Simulation summary

a substrate-free ZrO2 film 8 cation layers thick, cut parallel to the (110) plane of the monoclinic P21/c crystal (39 Å² surface cell, 3 O swapped for NH on each of the top and bottom faces) was studied in r²SCAN+rVV10 (remark: not checked against measurements; sensitive to the arrangement of H; the k-mesh can miss a band edge), where its mean ionization potential (IP) of the top and bottom surfaces equals 5.11 eV, its Eea averaged over the two sides equals 1.39 eV and its theoretical Eg (counting any surface states) equals 3.72 eV.

Within HSE06 on r²SCAN+rVV10 geometries, a substrate-free Hf0.5Zr0.5O2 film 6 cation layers thick, cut parallel to the (001) plane of the monoclinic P21/c crystal (Hf/Zr alternating plane by plane, after adsorption of 2 HCl per side per 27 Å² cell) (remark: this method missed its lab check; sensitive to the arrangement of H; the k-mesh can miss a band edge) is found to have a depth of the bulk valence band maximum below the higher of the two surface vacuum levels of 9.80 eV and an ionization energy from the bulk VBM at the surface with the lower vacuum level of 9.63 eV.

a free-standing (110) film of 3 cation layers cut from monoclinic (P21/c) HfO2 (bare) was studied in r²SCAN+rVV10 (remark: the same calculation in HSE06 missed its lab check; it may have no barrier to the lower form; only metastable; the k-mesh can miss a band edge), where its depth of the bulk valence band maximum below the higher of the two surface vacuum levels equals 6.13 eV and its ionization energy from the bulk VBM at the surface with the lower vacuum level equals 6.02 eV.